With r2SCAN+rVV10, we obtain for Sc₅In₂Bi₂ [Cmce] a spin contribution to the total magnetic moment with SOC of 0.80 μB per formula unit.